First-principles data

HSE gives Rb2SrMn4P4 in I4/mmm a theoretical band gap of 1.3 eV.